Computed values

| Formula | Case | Theory | Remark | Quadrupole coupling C_Q of ¹⁷O [MHz] |
|---|---|---|---|---|
| InGaZnO₄ in the amorphous phase | O atom (bonded to 1 In, 1 Ga and 2 Zn; 3.02 Å from the defect) at an O vacancy holding one H (charge +1; as H on metal; the missing O was bonded to 2 In and 1 Zn; nearest metals In at 2.1 Å, In at 2.1 Å, Zn at 2.3 Å, Ga at 2.9 Å and Zn at 3.1 Å) | HSE06 on r2SCAN geometries | such values missed their lab check; a learned potential made the glass; the structure isn't a minimum in HSE06 | 3.18 |